Calculated properties

[HSE06 on r²SCAN geometries] a-GaZnO (Ga:Zn = 2:1), O atom (bonded to 2 Ga and 1 Zn; 2.47 Å from the defect) at an O vacancy holding one H (charge -1; as H on metal; the missing O was bonded to 3 Ga; nearest metals Ga at 1.7 Å, Ga at 1.8 Å, Ga at 2.2 Å, Zn at 2.9 Å and Ga at 3.1 Å) (remark: such values missed their lab check; a learned potential made the glass; metals trap two of the electrons): ¹⁷O quadrupole coupling C_Q (eQV_zz/h) = 5.06 MHz
[HSE06 on r²SCAN geometries] amorphous indium gallium zinc oxide with an atomic ratio of In:Ga:Zn = 1:4:1, O atom (neighbours Ga at 1.84 Å (which has 4 O), Zn at 1.99 Å (4 O), In at 2.11 Å (6 O); 2.58 Å from the defect) at an O vacancy (charge 0; the missing O was bonded to 2 Ga and 1 Zn; nearest metals Ga at 1.5 Å, Ga at 1.6 Å, Zn at 2.2 Å, Zn at 3.6 Å and Zn at 3.6 Å) (remark: such values missed their lab check; a learned potential made the glass): ¹⁷O quadrupole coupling C_Q (eQV_zz/h) = 5.02 MHz, quadrupolar asymmetry parameter η_Q = 0.89